Formula, Space group, System, Functional, Volume [A^3/atom]
Au2 Cd2 Mg1 Y1, No. 164, +1.5% biaxial strain in the (0001) plane, DFT (r2SCAN), 22